With r²SCAN molecular dynamics, we obtain for the recoil ejection of SiF(OH) from the surface of SiO2(0001) (α-quartz) slab with a bare, siloxane-closed surface and 3.5 HF per nm² added (recoil group: whole SiF(OH), direction: outward normal, Si-O bonds to surface: 2, depth of group's Si below highest atom: 2.08 Å, cell: 1.44 nm², temperature: 0 K) (remark: not checked against measurements) an outward kinetic energy left to the SiFO(OH) once it has escaped (estimated after a recoil of 19.79 eV) of 0.08 eV.